Calculated properties

The neutral point defect V_Hf (next to 4 S, 1 Se and 4 Si) in Hf3ZrSi4Se2S2 (Cm) (48-site supercell, all Δμ = 0 relative to the elemental phases) was studied in MACE-MPA-0 (machine-learned potential), where its formation energy equals 3.76 eV. Within PBE+D4, the neutral point defect V_Te (next to 1 Mg and 3 Zn) in MgZn2Te3 (P3m1) (24-site supercell, all Δμ = 0 relative to the elemental phases) (remark: doubtful: it includes the strain energy of another functional's geometry) is found to have a formation energy of 3.08 eV. Within PBE+D3(BJ), the neutral point defect V_Al in SbAlSe3 (P3m1) (35-site supercell, all Δμ = 0 relative to the elemental phases) is found to have a formation energy of 1.92 eV. The neutral point defect V_N (site 1 of 2) in β-trigermanium tetranitride (P63/m) (in the germanium-rich limit, using a cell of 28 atoms) was studied in PBEsol, where its formation energy equals 2.31 eV. The neutral point defect V_S (site 2 of 3) in ordered Bi2S1.5Te1.5 (P1) (30-site supercell, all Δμ = 0 relative to the elemental phases) was studied in PBE+D3(BJ), where its formation energy equals 2.21 eV. The neutral point defect F_i in ordered In0.75Ga0.25Se (P3m1) (32-site supercell, all Δμ = 0 relative to the elemental phases) was studied in SevenNet-l3i5 (machine-learned potential) (remark: doubtful: it includes the strain energy of another functional's geometry), where its formation energy equals -2.54 eV. The neutral point defect Al_In in InAlPSb (Pmm2) (32-site supercell, all Δμ = 0 relative to the elemental phases) was studied in PBE, where its formation energy equals -0.39 eV. Within r2SCAN, the neutral point defect V_C (site 1 of 5) in ordered Sn0.2Si0.8C (Cm) (30-site supercell, all Δμ = 0 relative to the elemental phases) (remark: doubtful: it includes the strain energy of another functional's geometry) is found to have a formation energy of 5.11 eV. The neutral point defect V_Te (next to 3 Bi and 3 Ge) in a sheet of GeBiSbTe4 (28-site supercell, all Δμ = 0 relative to the elemental phases) was studied in PBEsol (remark: doubtful: it includes the strain energy of another functional's geometry), where its formation energy equals 2.07 eV. Within r2SCAN, a neutral Cs vacancy (site 2 of 2) in Cs3P2Cl9 (P-3m1) (28-atom cell, from the pure elements) is found to have a formation energy of 4.69 eV. A neutral S vacancy (site 5 of 8) in a sheet of BiIr2NbS8 (36-atom cell, from the pure elements) was studied in r2SCAN, where its formation energy equals 0.93 eV. Within r2SCAN, the neutral point defect In_As in InAlAsSb (R3m) (28-site supercell, all Δμ = 0 relative to the elemental phases) is found to have a formation energy of 1.14 eV.